crystal & space group & case & functional & remark & result & experiment \\
\hline
PdTl$_{2}$As$_{4}$Se$_{6}$S$_{2}$(011) surface & P$\bar{1}$, No. 2 & - & r2SCAN+rVV10 & - & VBM depth below vacuum 5.41 eV & - \\
Ti3MoC4 & R-3m & - & phonons alone in PBEsol, at 300 K & - & electron mean free path at 300 K 13.0 nm & - \\
Heusler SnPd$_{2}$Tm & - & - & DFT (r2SCAN) & 4f moments left out & net magnetization 0.00 μ_B/atom & - \\
BaHfTe3 & Pnma & gap: HSE06, wavelength: 248, thickness: 500 & r2SCAN+rVV10 with independent particles and HSE06's gap & - & polarization-dependent absorption edge shift 0.75 eV; absorption coefficient at 248 nm 91.07 per μm; maximum theoretical power conversion efficiency (PCE) of a solar absorber layer 500 nm thick 6.8 %; IPA optical dielectric constant 12.71 & - \\
AlFeF$_{5}$ & Immm, No. 71 & - & HSE06, on the structure from r2SCAN+U & - & ε$_{∞}$ 2.07 & - \\
ZrNi$_{3}$Y$_{4}$O$_{14}$ & R$\bar{3}$m, No. 166 & - & r2SCAN+U & - & computed smallest valence-to-conduction band separation at the same k-point 1.09 eV & - \\
VBaCsSe$_{4}$ & Pnma, No. 62 & temperature: 300 & Boltzmann equation in r2SCAN & - & Tr(κ$_{L}$)/3 at 300 K from DFT (r2SCAN) and the Boltzmann transport equation 0.23 W/m-K; lattice thermal conductivity along the least conductive direction at 300 K (BTE, r2SCAN) 0.18 W/m-K; r2SCAN Boltzmann-transport lattice thermal conductivity anisotropy (highest/lowest direction) at 300 K 1.77; average frequency-normalised phonon broadening at 300 K at the r2SCAN level 7.9 %; r2SCAN coherence fraction κ$_{C}$/(κ$_{P}$ + κ$_{C}$) at 300 K 45 % & - \\
Hf$_{4}$S & P2/c, No. 13 & - & DFT (r2SCAN) & - & net magnetization 0.00 μ_B/atom & - \\
BiMn & P6$_{3}$/mmc, No. 194 & - & DFT (r2SCAN) & - & formation energy 0.00 eV per atom & BiMn (NiAs type, P63/mmc): formation enthalpy -20.1 kJ/mol (298 K) \\
Cs2NaAs3O9 & P213 & - & DFT (r2SCAN) & - & net magnetization 0.00 μ_B/atom & - \\
Na$_{2}$As & I4/mcm, No. 140 & - & DFT (r2SCAN) & - & lowest plasma energy E$_{p}$ over electric-field directions 1.22 eV; E$_{p}$,mid/E$_{p}$,max of the three principal plasma energies 0.18; flat-surface absorptance averaged over the solar spectrum 55 %; visible light transmittance of a film 10 nm thick 72 %; −ε′/ε″ (555 nm) 0.00; R at 555 nm 48 % & - \\
Li8Mg4Hg3ZnP8 & P-4m2 & - & DFT (r2SCAN) & - & mass density 4.11 g/cc; energy relative to competing phases 32 meV atom⁻¹; cohesive energy E$_{c}$ 2.71 eV per atom & - \\